A sheet of HfSSe was studied in HSEsol, where its computed band gap equals 1.39 eV.

CoFe [No. 187] was studied in DFT-PBEsol (remark: doubtful), where its computed band gap equals 0.00 eV. When CoFe (phase not stated) is measured, the band gap is 0 eV (metallic, no gap).

LiSe₂O₂Cl [No. 44] (lattice parameters set to LiS₂O₂Cl values) was studied in HSE06@PBE, where its computed band gap equals 1.63 eV.

Within PBE0, InGaS₂Te [No. 44] is found to have a computed band gap of 3.44 eV.

InAlSb₂ [No. 115] was studied in DFT-PBE, where its computed band gap equals 0.70 eV.

Within DFT (r2SCAN), CdHgZnSe₃ [No. 156] (lattice parameters set to CdHgZnS₃ values) is found to have a computed band gap of 0.63 eV.

Within WC, a 2D slab of HfZrTiSe₆ (remark: doubtful: so small a gap may close between the k-points) is found to have a computed band gap of 0.03 eV.

LuNi₂Si₂ [No. 139] was studied in DFT (r2SCAN), where its computed band gap equals 0.00 eV.